BaGd2S4 (Pnma): calculated and measured properties

Density: calculated: r²SCAN+rVV10 5.29 g/cm³; r2SCAN 5.21 g/cm³ | expt.: 5.19 g/cm³ (CaFe2O4 type, X-ray density); 5.13 g/cm³ (CaFe2O4 type, pycnometry)